Within r2SCAN meta-GGA, Ge5Si3C6 (space group Cm, monoclinic) (under biaxial strain of -1% in the (001) plane) is found to have a DOS within ~0.4 eV of E_F of 0.099 states/eV per atom, a strain energy per atom of 2.406 meV atom⁻¹ and a mean in-plane stress σ_∥ (positive = tensile) of -2.995 GPa. Within LAK, Cu12Si5 (space group R32) is found to have a DOS within ~0.4 eV of E_F of 0.267 states/eV per atom. PdIn (space group Pnma) was studied in DFT (PBEsol), where its DOS within ~0.4 eV of E_F equals 0.374 states/eV per atom. Within r2SCAN meta-GGA, TiHf3P4 (space group P-6m2, hexagonal) (P-6m2 configuration, 50% heteroatomic pairs) is found to have a DOS within ~0.4 eV of E_F of 0.308 states/eV per atom and a total-energy difference E − E(ordered P3m1) of -0.114 meV atom⁻¹. Within OFR2, Ti2SiMoC4 (space group P3m1, trigonal) is found to have a DOS within ~0.4 eV of E_F of 0.392 states/eV per atom. AlPdLa (space group Pnma, orthorhombic) (same cell size and shape as GdPdAl) was studied in r2SCAN meta-GGA, where its DOS within ~0.4 eV of E_F equals 0.415 states/eV per atom. Within OFR2, CrNb3Zr2N6 (space group P3m1, trigonal) is found to have a DOS within ~0.4 eV of E_F of 0.404 states/eV per atom, a degree of spin polarisation around E_F of -5.79 % and a maximum atom-resolved spin moment of 2.283 Bohr magnetons. V2Hf2SiGe (space group Cmcm, orthorhombic) was studied in BLYP, where its DOS within ~0.4 eV of E_F equals 0.618 states/eV per atom. Sr2Mg2ZnHg3Si4 (space group Cm) was studied in WC, where its DOS within ~0.4 eV of E_F equals 0.209 states/eV per atom. Within HSE06 hybrid DFT, PtCoSe4 (space group C2/m, monoclinic) is found to have a DOS within ~0.4 eV of E_F of 0.242 states/eV per atom. Within optPBE-vdW, In3Ni2Mn (space group P4/mmm, tetragonal) (external pressure of 6 GPa) is found to have a DOS within ~0.4 eV of E_F of 0.522 states/eV per atom and a maximum atom-resolved spin moment of 2.902 Bohr magnetons. NbTi2CrN4 (space group Cm, monoclinic) (parallel spins) was studied in r2SCAN meta-GGA, where its DOS within ~0.4 eV of E_F equals 0.390 states/eV per atom, its degree of spin polarisation around E_F equals 0.76 % and its maximum atom-resolved spin moment equals 2.299 Bohr magnetons.